First-principles data

Crystal; Space group; System; Functional; Remark; Result
V2Al3 (110); P4/m, No. 83; 8.5 Å film; optB86b-vdW; -; electronic density of states near the Fermi level (within about 0.2 eV) 0.798 states/eV per atom
TaNbWSi6 (110); Fmm2, No. 42; 8.0 Å film; mBEEF; -; electronic density of states near the Fermi level (within about 0.2 eV) 0.390 states/eV per atom
La2Ni2Ga (010); C2/c, No. 15; 8.2 Å film; PBEsol; -; electronic density of states near the Fermi level (within about 0.2 eV) 0.804 states/eV per atom
TiV2; -; slab cut parallel to the (10-10) plane, about 13 Å thick; SOGGA; -; electronic density of states near the Fermi level (within about 0.2 eV) 1.661 states/eV per atom
TaV2Fe3 (101); P4/mmm, No. 123; 10.7 Å film; r2SCAN; -; electronic density of states near the Fermi level (within about 0.2 eV) 0.576 states/eV per atom
Ti3Sn (100); I4/mmm, No. 139; 8.0 Å film; PBEsol; -; electronic density of states near the Fermi level (within about 0.2 eV) 1.195 states/eV per atom
CaRh2GaSi (100); P4/nmm, No. 129; 6.2 Å film; r2SCAN+SOC; -; electronic density of states near the Fermi level (within about 0.2 eV) 0.401 states/eV per atom
Zr8Au (001); I4/mmm, No. 139; 8.4 Å film; r2SCAN; -; electronic density of states near the Fermi level (within about 0.2 eV) 0.918 states/eV per atom
TaSn3S8; C2/m, No. 12; 2D sheet, 1 layer; r2SCAN; -; electronic density of states near the Fermi level (within about 0.2 eV) 0.140 states/eV per atom
HfZrMo (100); I4mm, No. 107; 6.7 Å film; SG4; -; electronic density of states near the Fermi level (within about 0.2 eV) 1.489 states/eV per atom
AuCu3Sn2Bi2 (11-20); P3m1, No. 156; 10.7 Å film; PBEsol; -; electronic density of states near the Fermi level (within about 0.2 eV) 0.391 states/eV per atom
SrPdP; P-6m2; (11-20) surface, 8.2 Å film; MS-PBEl; -; electronic density of states near the Fermi level (within about 0.2 eV) 0.624 states/eV per atom
Hf2Nb2CN3 (110); P2/m, No. 10; 8.0 Å film; r2SCAN; -; electronic density of states near the Fermi level (within about 0.2 eV) 0.347 states/eV per atom
YZrAs (100); P4/nmm, No. 129; 4.1 Å film; r2SCAN; -; electronic density of states near the Fermi level (within about 0.2 eV) 1.662 states/eV per atom
YNiGa; Pnma; (010) surface, 8.5 Å film; rev-vdW-DF2; -; electronic density of states near the Fermi level (within about 0.2 eV) 0.706 states/eV per atom
Ca2LaZn2Ga2; R-3m; (11-20) surface, 11.1 Å film; PBEsol; doubtful: the cells may differ in a second way, such as a distortion that only some of them made, so their differences needn't come from the stated change; electronic density of states near the Fermi level (within about 0.2 eV) 0.679 states/eV per atom
ZrTiAg; -; slab cut parallel to the (101) plane, about 10 Å thick; r2SCAN; -; electronic density of states near the Fermi level (within about 0.2 eV) 1.173 states/eV per atom
WCo2Pt; I-4m2, No. 119; -; PBEsol; -; "electronic density of states near the Fermi level (within about 0.2 eV) 0.998 states/eV per atom; mean carrier speed at the Fermi energy 2.442 10⁵ m/s; spin polarisation near the Fermi level -42.30 %; G_VRH 135.4 GPa; VRH Young's modulus 352.7 GPa; second-order elastic constant C11 397.8 GPa"
YbCr2Si2; I4/mmm; -; r2SCAN; 4f moments left out; "electronic density of states near the Fermi level (within about 0.2 eV) 0.581 states/eV per atom; spin polarisation near the Fermi level 45.53 %; largest on-site spin moment 0.349 Bohr magnetons"
TaRh3 (10-10); P6_3/mmc, No. 194; 9.5 Å film; TM; doubtful; electronic density of states near the Fermi level (within about 0.2 eV) 0.800 states/eV per atom
W2Mo2Co; Cm; (010) surface, 4.7 Å film; HISS; -; "electronic density of states near the Fermi level (within about 0.2 eV) 0.475 states/eV per atom; spin polarisation near the Fermi level -10.99 %; largest on-site spin moment 1.915 Bohr magnetons"
V2NAs (11-20); P6_3/mmc, No. 194; 4.6 Å film; PBEsol; -; electronic density of states near the Fermi level (within about 0.2 eV) 0.830 states/eV per atom
Y2ZrZn3; P-3m1, No. 164; -; LDA; -; electronic density of states near the Fermi level (within about 0.2 eV) 1.073 states/eV per atom
RbO8 (100); C2/m, No. 12; 7.0 Å film; r2SCAN; -; electronic density of states near the Fermi level (within about 0.2 eV) 0.377 states/eV per atom